Task: estimate the r²SCAN result for FeAs4 (C2221).
Answer: C44 56.1 GPa, C55 79.0 GPa and C66 114 GPa

Task: estimate the r²SCAN result for SrLa2HfO6 (R3).
Answer: C15 10.1 GPa

Task: estimate the r2SCAN+U and PBEsol+U result for MnTiVSe4 (Cm).
Answer: C46 -2.7 GPa

Q: What does r2SCAN+rVV10 and r2SCAN give for ordered Mg0.2Zn0.8Te (P3m1)?
A: The C11 is 78.8 GPa, the C12 is 36.4 GPa, the C13 is 27.7 GPa, the C33 is 97.1 GPa, the C44 is 16.3 GPa and the C14 is 0.2 GPa.

Q: What does PBEsol+U give for Eu2MgSi2O7 (P-421m)?
A: The C11 is 154 GPa, the C12 is 73.7 GPa, the C13 is 59.6 GPa, the C33 is 144 GPa, the C44 is 40.5 GPa and the C66 is 54.0 GPa.

Q: What does r2SCAN+rVV10 and r2SCAN give for CuInGa4Se8 (P-42m)?
A: The C11 is 71.1 GPa, the C12 is 47.2 GPa, the C13 is 32.1 GPa, the C33 is 64.7 GPa, the C44 is 30.8 GPa and the C66 is 46.8 GPa.

Task: estimate the r2SCAN+U and HSE06 result for CrTa2O5N (Pmn21).
Answer: C44 223 GPa, C55 118 GPa and C66 121 GPa

Task: estimate the r2SCAN+U and HSE06 result for Sr3LaMnCrO8 (Amm2).
Answer: C11 268 GPa, C12 88.6 GPa, C13 87.3 GPa, C22 263 GPa, C23 84.5 GPa and C33 273 GPa

Task: estimate the r²SCAN result for ZnGeAsP (I212121).
Answer: C11 121 GPa, C12 53.7 GPa, C13 54.9 GPa, C22 123 GPa, C23 54.8 GPa and C33 122 GPa

Task: estimate the r²SCAN result for MgTiSiO5 (Cc).
Answer: C46 6.3 GPa

Q: What does r²SCAN give for Ga8O5(BO4)(BO3)3 (Cm)?
A: The C46 is 4.7 GPa.

Q: What does r²SCAN give for magnesium zirconate (R3c)?
A: The C11 is 300 GPa, the C12 is 126 GPa, the C13 is 93.4 GPa, the C33 is 244 GPa, the C44 is 91.9 GPa and the C14 is 6.1 GPa.

Q: What does r²SCAN give for Cu2Ga2TeS3 (C2)?
A: The C44 is 47.5 GPa, the C55 is 32.0 GPa, the C66 is 48.4 GPa, the C15 is -13.3 GPa, the C25 is 0.6 GPa and the C35 is 13.7 GPa.

Q: What does r²SCAN give for Sr2ZnGe2O7 melilite?
A: The C11 is 140 GPa, the C12 is 71.4 GPa, the C13 is 54.2 GPa, the C33 is 142 GPa, the C44 is 32.9 GPa and the C66 is 48.4 GPa.

Task: estimate the r2SCAN+rVV10 and r2SCAN result for PS3F (Pc).
Answer: C11 28.3 GPa, C12 6.0 GPa, C13 2.5 GPa, C22 25.5 GPa, C23 8.5 GPa and C33 20.7 GPa

Q: What does r²SCAN give for ordered YAgSe0.5S1.5 (Cm)?
A: The C46 is -1.1 GPa.